crystal; symmetry; method; average DOS within approximately ±0.2 eV of the Fermi level [states/eV per atom]; average electron speed at the Fermi level [10⁵ m/s]
HfLi; P-6m2; PBE; 1.063; 3.683